DFT-PBEsol gives AgAuGe2Se2S4 (Cm, monoclinic) (remark: doubtful: it includes the strain energy of another functional's geometry) an energy relative to the composition-weighted average of AgGeSeS2 and AuGeSeS2 in their C2/m forms of -10.48 meV/atom.